{"formula": "Ga₂AlPAs₂", "sg": "P3m1", "case": "+1% biaxial strain in the (0001) plane", "xc": "HSE06@PBE", "computed Eg (direct) [eV]": 1.388}